Simulation summary

Q: What does LDA on r2SCAN+rVV10 geometries give for a free-standing (-111) film of 6 cation layers cut from monoclinic (P21/c) Hf0.5Zr0.5O2 (Hf and Zr in alternate planes, bare, doped with 1 Mg for Hf and 1 O vacancy per 44 Å² cell, dopants in the outermost cation layer) (remark: the same calculation in r2SCAN+rVV10 missed its lab check)?
A: The segregation energy from the film's middle (negative if favorable) is -1.781 eV per Mg.

Task: estimate the r2SCAN result for an O atom (bonded to 3 Ga; 2.60 Å from the defect) at interstitial H (charge -1; as a hydroxyl; nearest metals Ga at 2.4 Å, Ga at 2.5 Å, Ga at 2.6 Å, Ga at 3.1 Å and Ga at 3.2 Å) in amorphous Ga-Zn oxide (Ga:Zn = 5:1) (remark: not checked against measurements; a learned potential made the glass; metals trap two of the electrons; includes a lasting rearrangement of the glass; without the cell's charged background, about 0.2 eV higher per unit of positive charge; with the core hole its sign may differ).
Answer: initial-state O 1s binding-energy shift (relative to its element's mean in the defect-free film) 0.44 eV and initial-state O 1s binding-energy shift (relative to the same atom without the defect) 0.20 eV

Q: What does rev-vdW-DF2 give for the elementary step SiH3N(C(CH3)(NCH(CH3)2))(CH(CH3)2)* → SiH2N(C(CH3)(NCH(CH3)2))(CH(CH3)2)* + H* over CoSi2(111) with Si termination (remark: this method missed its lab check; a lower, chelated state may have been missed)?
A: The activation barrier from the adsorbed reactant is 0.46 eV.

Q: What does r2SCAN+rVV10 give for the band of the rock of CH3 bonded to C (the higher in wavenumber of 2 such; 2 modes per cell) at the reacting site after the step Ru(dmbd)(CO)3 → Ru(dmbd)(CO)2* + CO (dmbd = 2,3-dimethylbutadiene) on β-Si3N4(0001) (NH2: 6.0 nm⁻², NH: 6.0 nm⁻²) (1.5 nm² cell) (remark: the product may have lower forms)?
A: The share of the named motion in the band is 68 %.

Task: estimate the r2SCAN+rVV10//rev-vdW-DF2 result for SiH4* → SiH3* + H* on the Si-terminated NiSi2(111) surface with 7.8 CO/nm² preadsorbed (1.15 nm² cell) (remark: the same calculation in rev-vdW-DF2 missed its lab check on clean surfaces' barriers; the layer has a lower arrangement that the search missed; counts from the reactant's rearranged layer; the top may be too high, as its layer is in a higher form than the reactant's; the layer is metastable; only an estimate, as no saddle converged; it binds differently on the clean surface).
Answer: energy of the transition state less that on the clean surface, both relative to the gas -0.14 eV

Task: estimate the RPBE on rescaled r2SCAN geometries result for brittle cleavage on a (100) plane containing an interstitial hydrogen layer in Ir (iridium) (No. 225) (13.54 H per nm² or 1 per primitive cell of the plane, neutral cell, cut between atomic planes 1.92 Å apart).
Answer: change in the relaxed work of separation per H atom (its segregation energy from the crystal to the new surface, negative if it embrittles) -1.73 eV and relative change in the relaxed work of separation (from the pure crystal's) -68.8 %

Task: estimate the r2SCAN result for TaN (tantalum mononitride) (No. 187) (WC-type structure, in shear on (11-20) along [0001], other stresses relaxed) (remark: this method missed its lab check; in r2SCAN an instability sets in before the peak).
Answer: ideal shear strength (first peak of the true stress) 37.7 GPa and ratio of the ideal strength to the shear modulus 0.150

Task: estimate the PBEsol result for PtAl2 (platinum dialuminide) (No. 225) (fluorite-type structure, under a constant hydrostatic pressure of 4 GPa, in tension along [100], other stresses relaxed, stress and strain counted from the hydrostatic state) (remark: past the first instability in r2SCAN).
Answer: true tensile stress (at 25% tensile strain) 21.4 GPa, true tensile stress (at 27.5% tensile strain) 24.0 GPa, true tensile stress (at 30% tensile strain) 26.6 GPa, true tensile stress (at 32.5% tensile strain) 29.4 GPa, true tensile stress (at 35% tensile strain) 32.1 GPa and true tensile stress (at 37.5% tensile strain) 34.4 GPa